| Formula | Symmetry | Case | Functional | Remark | Formation enthalpy [eV] |
|---|---|---|---|---|---|
| KMg$_{4}$Sb$_{3}$ | P4/mmm, No. 123 | neutral Sb vacancy (VSb) (8-fold site), 32-atom supercell, elemental reference states | PBEsol | doubtful | 2.79 |
| Ga$_{4}$P$_{2}$AsSb | P-4m2, No. 115 | neutral As-on-Ga antisite (AsGa) (next to 2 P and 2 Sb), 32-atom supercell, elemental reference states | LDA | doubtful: it includes the strain energy of another functional's geometry | 1.75 |
| Mg3IrZn8 | P3m1 | neutral Zn vacancy (site 3 of 4), 36-atom cell, from the pure elements | PBEsol | - | 0.37 |
| Hf$_{3}$Se$_{2}$Te$_{4}$ | P3m1, No. 156 | neutral Te-on-Se antisite (TeSe) (site 2 of 2), 36-atom supercell, elemental reference states | r2SCAN+D3(BJ) | - | 0.87 |